trigonal CsNaSn2Sb2 [P3m1, No. 156], temperature: 600, bands: hse06, doping: 19 by Boltzmann transport at a constant relaxation time (r²SCAN's bands fitted to HSE06's, with spin-orbit coupling) -> thermoelectric power from the band structure alone for 10¹⁹ electrons/cm³ at 600 K -376 μV/K, conductivity mass of electrons (n = 10¹⁹ cm⁻³, T = 600 K) 0.28 mₑ, Nv*K* for 10¹⁹ electrons/cm³ at T = 600 K 6.8, peak thermoelectric power factor (PF) for electrons at 600 K with a constant relaxation time of 10 fs 46.1 μW/(cm K²), maximum n-type power factor along the best axis at 600 K (τ = 10 fs) 65.7 μW/(cm K²), n-type PF_best/PF_worst at 600 K and the optimal doping for the best axis 8.0
hexagonal Ba3AsN [P63/mmc, No. 194], temperature: 600, bands: hse06, doping: 19 by Boltzmann transport at a constant relaxation time (r²SCAN's bands fitted to HSE06's, with spin-orbit coupling) -> thermoelectric power from the band structure alone for 10¹⁹ electrons/cm³ at 600 K -355 μV/K, conductivity mass of electrons (n = 10¹⁹ cm⁻³, T = 600 K) 0.50 mₑ, Nv*K* for 10¹⁹ electrons/cm³ at T = 600 K 2.0, peak thermoelectric power factor (PF) for electrons at 600 K with a constant relaxation time of 10 fs 18.0 μW/(cm K²), maximum n-type power factor along the best axis at 600 K (τ = 10 fs) 29.1 μW/(cm K²), n-type PF_best/PF_worst at 600 K and the optimal doping for the best axis 1.4
tetragonal CdSb2 [I4122, No. 98], temperature: 600, bands: hse06, doping: 19 by Boltzmann transport at a constant relaxation time (r²SCAN's bands fitted to HSE06's, with spin-orbit coupling) -> thermoelectric power from the band structure alone for 10¹⁹ electrons/cm³ at 600 K -193 μV/K, conductivity mass of electrons (n = 10¹⁹ cm⁻³, T = 600 K) 0.16 mₑ, Nv*K* for 10¹⁹ electrons/cm³ at T = 600 K 1.5, peak thermoelectric power factor (PF) for electrons at 600 K with a constant relaxation time of 10 fs 9.5 μW/(cm K²), maximum n-type power factor along the best axis at 600 K (τ = 10 fs) 14.3 μW/(cm K²), n-type PF_best/PF_worst at 600 K and the optimal doping for the best axis 2.0
Au2SbAsTe2 [P21/c], temperature: 600, bands: hse06, doping: 19 by Boltzmann transport at a constant relaxation time (r²SCAN's bands fitted to HSE06's, with spin-orbit coupling) -> thermoelectric power from the band structure alone for 10¹⁹ electrons/cm³ at 600 K -396 μV/K, conductivity mass of electrons (n = 10¹⁹ cm⁻³, T = 600 K) 0.33 mₑ, Nv*K* for 10¹⁹ electrons/cm³ at T = 600 K 6.2, peak thermoelectric power factor (PF) for electrons at 600 K with a constant relaxation time of 10 fs 50.7 μW/(cm K²), maximum n-type power factor along the best axis at 600 K (τ = 10 fs) 75.8 μW/(cm K²), n-type PF_best/PF_worst at 600 K and the optimal doping for the best axis 2.2
orthorhombic CuAuWTe4 [I222, No. 23], temperature: 600, bands: hse06, doping: 19 by Boltzmann transport at a constant relaxation time (r²SCAN's bands fitted to HSE06's, with spin-orbit coupling) -> thermoelectric power from the band structure alone for 10¹⁹ electrons/cm³ at 600 K -514 μV/K, conductivity mass of electrons (n = 10¹⁹ cm⁻³, T = 600 K) 2.12 mₑ, Nv*K* for 10¹⁹ electrons/cm³ at T = 600 K 1.5, peak thermoelectric power factor (PF) for electrons at 600 K with a constant relaxation time of 10 fs 23.2 μW/(cm K²), maximum n-type power factor along the best axis at 600 K (τ = 10 fs) 31.7 μW/(cm K²), n-type PF_best/PF_worst at 600 K and the optimal doping for the best axis 2.9
monoclinic Cd4Sb4AsP3 [C2, No. 5], temperature: 600, doping: 19 by a constant relaxation time in r²SCAN with spin-orbit coupling -> thermoelectric power from the band structure alone for 10¹⁹ electrons/cm³ at 600 K -392 μV/K, p-type Seebeck coefficient S (10¹⁹ cm⁻³, 600 K, CRTA) 343 μV/K